DFT results

- rhombohedral barium titanium oxide, Sr(Ti): HSE06 shortest Sr–O bond length, q = 0 2.29 Å, magnitude of the Sr displacement from its lattice site for defect charge 0 0.29 Å
- HfZrO4 (HZO) (space group P-1), Sr(Hf), alloy with an ordered atomic arrangement: DD-RSH-CAM (remark: this charge state isn't settled) shortest Sr–O bond length, q = +2 2.30 Å, magnitude of the Sr displacement from its lattice site for defect charge +2 0.75 Å